Compound, Symmetry, System, Theory, Remark, Nuclear quadrupole coupling constant C_Q of ⁴⁷Ti [MHz], η
anatase TiO2, I41/amd, "Cu on Ti's site, charge +1, spin 2, about Cs symmetry, nucleus: Ti with 6 O at 1.84 to 2.28 Å, 3.32 Å from the atom with the most spin", HSE06, "not checked against measurements; a lower, rearranged state exists", 39.5, 0.53